Computed values

When an F atom (bonded to Xe, and to Ga of the surface) of intact adsorbed XeF2 on bare, unpassivated amorphous InGaZnO4 (surface concentration Γ = 0.86 nm⁻²) is calculated with r2SCAN on r2SCAN+rVV10 geometries (remark: one small patch, and a learned potential made the glass; at best metastable, as a reacted form is lower; less sure, as electrons probably drifted into a level that the hole pulls down), the Bader charge of F with the core hole (hole charge included) is -0.02 e and the increase in the adsorbate's Bader electron population with the core hole (an overestimate of the charge transfer) is 0.48.
When the aqueous equilibrium [Ba(H2O)9]²⁺ + C6H4O2²⁻ ⇌ [Ba(C6H4O2)(H2O)7] + 2 H2O (ligand, in any protonation state: catecholate) is calculated with r2SCAN-D4/SMD//B3LYP-D4 with 12 explicit outer waters (remark: the same calculation in ωB97M-V/SMD missed its lab check; the method's mean absolute error on like measurements is 1.9 log units), the log K for binding at 25 °C is 6.0.